crystal	case	functional	remark	result
Ge_Ni in NiAl(100) (Al-terminated, site depth 1.4 Å)	-	rev-vdW-DF2	metastable, as the impurity lies over 1 eV lower away from the site	vertical offset of Ge above the highest atoms of the clean substrate -1.46 Å; shift of Ge from its lattice site 0.13 Å; d_min(Ge–Al) 2.57 Å; d_min(Ge–Ni) 2.67 Å; q_Bader(Ge) -1.44 e; largest atomic displacement in the host lattice 0.27 Å
gaseous NiHBr	name: bromohydridonickel	B2GP-PLYP-D3(BJ)//ωB97X-D3(BJ)	not checked against measurements	IE_v 10.40 eV; AIE (cation rearranges) 7.78 eV; vertical EA 2.84 eV; adiabatic electron affinity (AEA) 3.05 eV; vertical detachment energy (VDE) of the anion 3.07 eV